DFT results

According to r2SCAN+rVV10, USb (Pm-3m) has a magnitude of the spin contribution to the uranium magnetic moment in the presence of SOC of 2.55 μ_B, a magnitude of the spin contribution to the antimony magnetic moment in the presence of SOC of 0.21 μ_B and a total spin moment (SOC included) of 2.93 μB per formula unit.
At the r2SCAN level, MnAuAl2 (P4/mmm) shows a magnitude of the spin contribution to the manganese magnetic moment in the presence of SOC of 3.42 μ_B and a total spin moment (SOC included) of 3.15 μB per formula unit.
According to r2SCAN, Co8Ir (I4/mmm) has a magnitude of the spin contribution to the cobalt magnetic moment in the presence of SOC of 1.99 μ_B, a magnitude of the spin contribution to the iridium magnetic moment in the presence of SOC of 0.81 μ_B and a total spin moment (SOC included) of 15.86 μB per formula unit.
At the r2SCAN level, AmBO3 (Pnma) shows a magnitude of the spin contribution to the americium magnetic moment in the presence of SOC of 5.35 μ_B.
At the r2SCAN+U level, Ba2NiSbO6 (Fm-3m) shows a magnitude of the spin contribution to the nickel magnetic moment in the presence of SOC of 1.53 μ_B and a total spin moment (SOC included) of 1.00 μB per formula unit.
At the r2SCAN+rVV10 level, PuHI (P4/nmm) shows a magnitude of the spin contribution to the plutonium magnetic moment in the presence of SOC of 4.63 μ_B and a total spin moment (SOC included) of 5.88 μB per formula unit.
At the r2SCAN+rVV10 level, Tl3NpS3 (P21/m) shows a magnitude of the spin contribution to the neptunium magnetic moment in the presence of SOC of 3.34 μ_B.
At the r2SCAN+rVV10 level, La3CoSb (Pnma) shows a magnitude of the spin contribution to the cobalt magnetic moment in the presence of SOC of 0.27 μ_B.
At the r2SCAN level, VCu5Au6 (Immm) shows a magnitude of the spin contribution to the vanadium magnetic moment in the presence of SOC of 2.31 μ_B.
At the r2SCAN level, Hf2FeIr (P4/mmm) shows a magnitude of the spin contribution to the hafnium magnetic moment in the presence of SOC of 0.19 μ_B, a magnitude of the spin contribution to the iron magnetic moment in the presence of SOC of 1.57 μ_B, a magnitude of the spin contribution to the iridium magnetic moment in the presence of SOC of 0.18 μ_B and a total spin moment (SOC included) of 0.93 μB per formula unit.
At the r2SCAN level, ScHfFe4 (F-43m) shows a magnitude of the spin contribution to the scandium magnetic moment in the presence of SOC of 0.65 μ_B, a magnitude of the spin contribution to the hafnium magnetic moment in the presence of SOC of 0.72 μ_B, a magnitude of the spin contribution to the iron magnetic moment in the presence of SOC of 2.48 μ_B and a total spin moment (SOC included) of 7.02 μB per formula unit.
At the r2SCAN+rVV10 level, NpIBr6 (C2/m) shows a magnitude of the spin contribution to the neptunium magnetic moment in the presence of SOC of 2.18 μ_B.
According to r2SCAN, VPdAu6 (P4/mmm) has a magnitude of the spin contribution to the vanadium magnetic moment in the presence of SOC of 2.53 μ_B.
At the r2SCAN+U+rVV10 level, NaTl2CrBr6 (P21/c) shows a magnitude of the spin contribution to the chromium magnetic moment in the presence of SOC of 2.90 μ_B and a total spin moment (SOC included) of 3.00 μB per formula unit.
At the r2SCAN level, Nb2CoIr9 (P4/mmm) shows a magnitude of the spin contribution to the cobalt magnetic moment in the presence of SOC of 2.19 μ_B.
At the r2SCAN+U level, BaCuFeAmO5 (P4mm) shows a magnitude of the spin contribution to the copper magnetic moment in the presence of SOC of 0.39 μ_B, a magnitude of the spin contribution to the iron magnetic moment in the presence of SOC of 3.69 μ_B and a magnitude of the spin contribution to the americium magnetic moment in the presence of SOC of 5.19 μ_B.
At the r2SCAN+rVV10 level, NbTe5 (Cmcm) shows a magnitude of the spin contribution to the niobium magnetic moment in the presence of SOC of 0.36 μ_B.
According to r2SCAN, CeRePO (P4/nmm) has a magnitude of the spin contribution to the cerium magnetic moment in the presence of SOC of 0.58 μ_B and a total spin moment (SOC included) of 0.66 μB per formula unit.
At the r2SCAN level, FeRhIr4 (Pmmm) shows a magnitude of the spin contribution to the iron magnetic moment in the presence of SOC of 3.03 μ_B and a total spin moment (SOC included) of 2.59 μB per formula unit.
According to r2SCAN, K3Sc2US6 (C2/m) has a magnitude of the spin contribution to the uranium magnetic moment in the presence of SOC of 2.33 μ_B.
According to r2SCAN+U, Sc2NpO6 (P42/mnm) has a magnitude of the spin contribution to the neptunium magnetic moment in the presence of SOC of 0.98 μ_B.
According to r2SCAN, ScHfZr4Ge4 (P4/m) has a magnitude of the spin contribution to the scandium magnetic moment in the presence of SOC of 0.18 μ_B and a total spin moment (SOC included) of 0.90 μB per formula unit.
At the r2SCAN+U level, K2SrPuO4 (P2/m) shows a magnitude of the spin contribution to the plutonium magnetic moment in the presence of SOC of 3.38 μ_B.
According to r2SCAN, Hf5Ti (Imm2) has a magnitude of the spin contribution to the titanium magnetic moment in the presence of SOC of 0.40 μ_B and a total spin moment (SOC included) of 0.29 μB per formula unit.
According to r2SCAN, Bi-2234 (Sr2Ca3Bi2Cu4O12) has a magnitude of the spin contribution to the copper magnetic moment in the presence of SOC of 0.39 μ_B.
At the r2SCAN level, Li3Ca2IrO6 (C2/m) shows a magnitude of the spin contribution to the iridium magnetic moment in the presence of SOC of 0.78 μ_B and a total spin moment (SOC included) of 1.82 μB per formula unit.
According to r2SCAN+U, RaSrCo2O6 (Amm2) has a magnitude of the spin contribution to the cobalt magnetic moment in the presence of SOC of 0.97 μ_B.
At the r2SCAN level, Li2ScPuO6 (R3) shows a magnitude of the spin contribution to the plutonium magnetic moment in the presence of SOC of 1.08 μ_B.
At the r2SCAN+U level, Cs2PuCl4 (I4/mmm) shows a magnitude of the spin contribution to the plutonium magnetic moment in the presence of SOC of 5.24 μ_B and a total spin moment (SOC included) of 5.88 μB per formula unit.
At the r2SCAN level, Mn2Ir5GaB2 (P4/mbm) shows a magnitude of the spin contribution to the manganese magnetic moment in the presence of SOC of 4.04 μ_B.
At the r2SCAN+U level, NiRuTeO6 (P-31c) shows a magnitude of the spin contribution to the nickel magnetic moment in the presence of SOC of 1.72 μ_B and a magnitude of the spin contribution to the ruthenium magnetic moment in the presence of SOC of 1.11 μ_B.
According to r2SCAN+rVV10, CsCu2Mn3Te6 (C2/m) has a magnitude of the spin contribution to the manganese magnetic moment in the presence of SOC of 4.11 μ_B and a total spin moment (SOC included) of 12.16 μB per formula unit.